ordered Mg₀.₂₅Cd₀.₇₅ [I4/mmm, No. 139]; DFT-PBEsol; ρ_ab (phonon-limited, 300 K) 5.956 μΩ-cm; phonon-limited electrical resistivity ρ_c at room temperature 5.768 μΩ-cm; e-ph coupling constant 0.449; electronic mean free path ℓ at room temperature 14.58 nm [experimental value: Mg0.25Cd0.75 (ordered hcp, P63/mmc): electron–phonon coupling constant 0.33 (approximate, from point-contact EPI function, point-contact spectroscopy)]